Simulation summary

compound  symmetry  system  functional  remark  formation enthalpy [eV]
Ta₄CN  P-3m1, #164  neutral nitrogen monovacancy, 24 atoms per supercell, pure elements as reference  r²SCAN  doubtful: it includes the strain energy of another functional's geometry  3.2
SnGe₃S₂Se₂  Pm, #6  neutral germanium-on-sulfur antisite defect (next to 1 Ge and 2 Sn), 32 atoms per supercell, pure elements as reference  LDA  doubtful: it includes the strain energy of another functional's geometry  2.5
Ge₂SiN₄  P2₁/m, #11  neutral silicon-on-germanium antisite defect (site 2 of 2), 28 atoms per supercell, pure elements as reference  LDA  doubtful: it includes the strain energy of another functional's geometry  -2.4
GaAl7N6P2  P1  neutral Al interstitial, 32-atom cell, from the pure elements  vdW-DF-C09  doubtful: it includes the strain energy of another functional's geometry  2.8
ZrOSe  P4/nmm, #129  neutral zirconium monovacancy, 24 atoms per supercell, pure elements as reference  PBEsol  -  8.1
wurtzite gallium(III) nitride  P6₃mc, #186  neutral nitrogen monovacancy, 36-atom host supercell, N-rich regime  PBE  -  3.6
LaCuOS  P4/nmm  neutral La vacancy, under +1% of biaxial strain in the (001) plane, 32-atom cell, from the pure elements  PBEsol  -  9.3
GeSi₅N₈  I-4, #82  neutral hydrogen at an interstitial site, 28 atoms per supercell, pure elements as reference  r²SCAN  doubtful: it includes the strain energy of another functional's geometry  3.0
InGa₇Se₈  P3m1, #156  neutral selenium monovacancy (site 1 of 8), 48 atoms per supercell, pure elements as reference  PBE+D3  doubtful: it includes the strain energy of another functional's geometry  2.9
silicon dioxide  P1, #1  neutral hydrogen at an interstitial site, 24-atom host supercell, Si-rich regime  MACE-MPA-0 (machine-learned potential)  -  2.2
SiSn  Imm2, #44  neutral silicon monovacancy (site 1 of 3), 30-atom host supercell, Si-rich regime  PBE  doubtful: it includes the strain energy of another functional's geometry  1.4
GeSb2Te4  R-3m  neutral Ge vacancy, 28-atom cell, from the pure elements  PBE  -  0.7